Calculated properties

| Compound | System | Theory | Remark | Result |
|---|---|---|---|---|
| SiF4 on wurtzite ZnO(0001) hydroxylated with 5.6 bridging OH per square nanometre | intact molecule, surface coverage 0.92 nm^-2 | r2SCAN+rVV10 | the slab has an unscreened polarization field; a bond of the surface opens | net Bader charge on the adsorbate -0.11 e; vacuum level shift on adsorption 1.45 eV |
| CO adsorbed on hydroxylated monoclinic ZrO2(001), with 7.5 bridging OH per nm² | coverage 0.93 per nm², intact | r2SCAN+rVV10 | - | net Bader charge on the adsorbate 0.00 e; vacuum level shift on adsorption -0.23 eV |
| Pt(MeCp)Me3 adsorbed on 4H-SiC(0001), with one H on each top Si atom | intact molecule, surface coverage 1.02 nm^-2 | r2SCAN+rVV10 | - | net Bader charge on the adsorbate -0.01 e; vacuum level shift on adsorption -0.11 eV |
| SiH3SiH2 on NiSi(111) with mixed Ni/Si termination and an iPr-dad precoverage of 0.6 per nm² | 1.54 nm² cell, iPr-dad: 1,4-diisopropyl-1,4-diazabutadiene | rev-vdW-DF2 | - | net Bader charge on the adsorbate -0.07 e; work function change on adsorption 0.11 eV; highest harmonic wavenumber of the adsorbate 2141 cm-1 |
| SiH3 adsorbed on Si(111), with one H on each top Si atom | coverage 0.87 per nm², intact | r2SCAN+rVV10 | at best metastable, as a reacted form is lower in r2SCAN+rVV10 | net Bader charge on the adsorbate 0.03 e; vacuum level shift on adsorption 0.04 eV; magnitude of the adsorbate's Hirshfeld spin moment 0.76 μB |
| N2 on EtCp-precovered Rh(111) (1.9 EtCp/nm²) | supercell area of 1.57 nm² | rev-vdW-DF2 | - | net Bader charge on the adsorbate -0.28 e; work function change on adsorption 0.13 eV; highest harmonic wavenumber of the adsorbate 2088 cm-1 |
| adsorbed Si2Cl6 on Si-terminated CoSi2(111) carrying 8.1 pre-adsorbed Cl per nm² | supercell area of 1.12 nm² | rev-vdW-DF2 | the surface itself rearranges | net Bader charge on the adsorbate 0.01 e; work function change on adsorption -0.01 eV; highest harmonic wavenumber of the adsorbate 595 cm-1 |
| HfBr2 adsorbed on Si-terminated HfSi(210) (axes b < c < a) | - | rev-vdW-DF2 | - | net Bader charge on the adsorbate 0.03 e; work function change on adsorption (one adsorbate per 1.07 nm²) -0.11 eV; highest harmonic wavenumber of the adsorbate 214 cm-1 |
| SiMe4 adsorbed on amorphous Al2O3 with 7.2 F per nm² | coverage 0.90 per nm², intact | r2SCAN+rVV10 | one small patch, and a learned potential made the glass; the surface is metastable, as it has a lower form | net Bader charge on the adsorbate 0.04 e; vacuum level shift on adsorption -0.65 eV |
| Nb(cyclo[CCHCHCHCH]) adsorbed on Si-terminated NbSi2(10-12) precovered with 15.6 Si per nm² | supercell area of 1.53 nm² | rev-vdW-DF2 | the surface itself rearranges; the layer rearranges into a lower form than its reference; the layer has a lower arrangement that the search missed; the layer is metastable | net Bader charge on the adsorbate -0.03 e; work function change on adsorption -0.43 eV; highest harmonic wavenumber of the adsorbate 3147 cm-1 |
| CHCHCCO/Ir(100) | - | rev-vdW-DF2 | - | net Bader charge on the adsorbate -0.57 e; work function change on adsorption (one adsorbate per 1.19 nm²) -0.10 eV; highest harmonic wavenumber of the adsorbate 3016 cm-1 |
| adsorbate cyclo[CH2CHCHCHCHCH] on a RuAl(110) slab with Al and Ru both in the terminating layer | - | rev-vdW-DF2 | - | net Bader charge on the adsorbate -0.62 e; work function change on adsorption (one adsorbate per 1.01 nm²) -0.75 eV; highest harmonic wavenumber of the adsorbate 3066 cm-1 |